Calculated properties

[DFT-r2SCAN] Cu substitution for Si at the Si-terminated NiSi2(111) ∥ N-terminated TiN(111) CSL interface, solute coverage 1 atom per 0.88 nm², 7:12 coincidence cell, 10.9° rotation, TiN strained -2.8% and -2.8% (remark: not checked against measurements; an idealized interface, with no sites tried inside the TiN): E_seg,min (from a substitutional site in bulk NiSi2, negative if bound) = 0.70 eV
[DFT-r2SCAN] Mn substituting for Ni at the coincidence interface of Si-terminated NiSi2(111) with O-terminated α-quartz SiO2(0001), solute in place of Ni, 2.3 Å away from the interface plane, areal density one solute per 0.88 nm², 7:4 cell matching, rotation angle 19.1°, SiO2 in-plane strains of 2.4% and 2.4% (remark: not checked against measurements; an idealized interface, with no sites tried inside the SiO2; the partner has distorted): energy change on moving the solute from a substitutional site in bulk NiSi2 to the segregation site = 1.09 eV